DFT results

| compound | symmetry | method | remark | result |
|---|---|---|---|---|
| GeW<sub>2</sub>O<sub>7</sub> | P-1 | r2SCAN+U+rVV10 | - | largest local moment 0.44 μB; J<sub>s</sub> 0.09 T; Fermi-level spin polarization magnitude 100 %; energy change from FM to the most stable non-FM ordering 6 meV per magnetic atom |
| Fe<sub>4</sub>LaSi<sub>2</sub> | Cmmm | r²SCAN | - | largest local moment 2.69 μB; J<sub>s</sub> 1.02 T; Fermi-level spin polarization magnitude 15 %; energy change from FM to the most stable non-FM ordering 25 meV per magnetic atom |
| RuTi<sub>4</sub>Ge | P3m1 | r²SCAN | the magnetic order is undecided | largest local moment 1.07 μB; J<sub>s</sub> 0.04 T; Fermi-level spin polarization magnitude 1 %; energy change from FM to the most stable non-FM ordering -15 meV per magnetic atom |
| RuCuO<sub>3</sub> | P-1 | r²SCAN | - | largest local moment 0.82 μB; J<sub>s</sub> 0.02 T; Fermi-level spin polarization magnitude 12 % |
| V<sub>2</sub>ScO<sub>6</sub> | Cm | HSE | the magnetic order is undecided | largest local moment 0.69 μB; J<sub>s</sub> 0.10 T; energy change from FM to the most stable non-FM ordering 0.0 meV per magnetic atom |
| PtPdMn | Pmm2 | r²SCAN | the magnetic order is undecided | largest local moment 4.16 μB; J<sub>s</sub> 0.00 T; Fermi-level spin polarization magnitude 0.00 %; energy change from FM to the most stable non-FM ordering -137.1 meV per magnetic atom |
| Mn<sub>5</sub>Ge<sub>3</sub>C | P6<sub>3</sub>/mcm | r²SCAN | - | largest local moment 2.78 μB; J<sub>s</sub> 1.38 T; Fermi-level spin polarization magnitude 4 %; energy change from FM to the most stable non-FM ordering 10 meV per magnetic atom |
| Ti<sub>2</sub>CuLa<sub>4</sub>O<sub>11</sub> | P4/mmm | HSE | - | largest local moment 0.68 μB; J<sub>s</sub> 0.00 T; energy change from FM to the most stable non-FM ordering -195 meV per magnetic atom |
| Y₃MnO₆ | Ibca | r2SCAN+U | the magnetic order is undecided | largest local moment 3.35 μB; J<sub>s</sub> 0.17 T; energy change from FM to the most stable non-FM ordering 0.0 meV per magnetic atom |
| MnIrGe | P-62m | r2SCAN+rVV10 | - | largest local moment 3.91 μB; J<sub>s</sub> 1.05 T; Fermi-level spin polarization magnitude 18 %; energy change from FM to the most stable non-FM ordering 42 meV per magnetic atom |
| Pa<sub>3</sub>N<sub>4</sub> | I-43d | r²SCAN | the magnetic order is undecided | largest local moment 0.23 μB; J<sub>s</sub> 0.00 T; Fermi-level spin polarization magnitude 0.00 %; energy change from FM to the most stable non-FM ordering -0.6 meV per magnetic atom |
| Fe2AlGe | Fm-3m | r²SCAN | - | largest local moment 1.21 μB; J<sub>s</sub> 0.00 T; Fermi-level spin polarization magnitude 0.00 %; energy change from FM to the most stable non-FM ordering -23 meV per magnetic atom |
| AlNi<sub>6</sub>Si | Fm-3m | r²SCAN | - | largest local moment 0.25 μB; J<sub>s</sub> 0.16 T; Fermi-level spin polarization magnitude 67 %; energy change from FM to the most stable non-FM ordering 9 meV per magnetic atom |
| NbAlO<sub>3</sub> | P-1 | r²SCAN | - | largest local moment 0.26 μB; J<sub>s</sub> 0.00 T; energy change from FM to the most stable non-FM ordering -40 meV per magnetic atom |
| Ga2SnVO4 | C2/m | r2SCAN+U+rVV10 | - | largest local moment 1.96 μB; J<sub>s</sub> 0.00 T; Fermi-level spin polarization magnitude 0.00 %; energy change from FM to the most stable non-FM ordering -142 meV per magnetic atom |
| Ni<sub>2</sub>BaSiO<sub>6</sub> | R-3m | r2SCAN+U | the magnetic order is undecided | largest local moment 1.68 μB; J<sub>s</sub> 0.04 T; Fermi-level spin polarization magnitude 55 %; energy change from FM to the most stable non-FM ordering -4 meV per magnetic atom |
| BaNiO₂ | P4/nmm | r2SCAN+U | - | largest local moment 1.62 μB; J<sub>s</sub> 0.00 T; energy change from FM to the most stable non-FM ordering -16.2 meV per magnetic atom |
| LiMnTiO4 | P3121 | r2SCAN+U | - | largest local moment 3.36 μB; J<sub>s</sub> 0.00 T; energy change from FM to the most stable non-FM ordering -47 meV per magnetic atom |
| Mo<sub>4</sub>Sr<sub>4</sub>O<sub>11</sub> | C2/m | r²SCAN | - | largest local moment 0.86 μB; J<sub>s</sub> 0.00 T; Fermi-level spin polarization magnitude 0.00 % |
| CoZn<sub>2</sub>CaTe<sub>4</sub> | R-3m | r²SCAN | the magnetic order is undecided | largest local moment 1.21 μB; J<sub>s</sub> 0.00 T; Fermi-level spin polarization magnitude 0.00 %; energy change from FM to the most stable non-FM ordering -1 meV per magnetic atom |
| Co<sub>5</sub>SiP<sub>2</sub> | P4/nmm | r2SCAN+rVV10 | the magnetic order is undecided | largest local moment 0.41 μB; J<sub>s</sub> 0.01 T; Fermi-level spin polarization magnitude 2 %; energy change from FM to the most stable non-FM ordering -2 meV per magnetic atom |
| CoC4 | P-3m1 | r2SCAN+rVV10 | the magnetic order is undecided | largest local moment 1.36 μB; J<sub>s</sub> 0.36 T; Fermi-level spin polarization magnitude 5 %; energy change from FM to the most stable non-FM ordering 1 meV per magnetic atom |
| Co<sub>8</sub>LaCa<sub>7</sub>N<sub>8</sub> | P-4m2 | r²SCAN | - | largest local moment 1.38 μB; J<sub>s</sub> 0.00 T; Fermi-level spin polarization magnitude 0.00 %; energy change from FM to the most stable non-FM ordering -186 meV per magnetic atom |
| Zn<sub>3</sub>Mn<sub>2</sub>V<sub>5</sub> | Pmma | r²SCAN | - | largest local moment 3.08 μB; J<sub>s</sub> 0.06 T; Fermi-level spin polarization magnitude 4 % |